Simulation summary

Compound & Symmetry & Method & Energy of mixing from NaLaSe2 and NaLaS2 in the R-3m structure [meV/atom] \\
\hline
monoclinic Na2La2SeS3 & Cm, monoclinic & PBEsol+D3(BJ) & 2.837 \\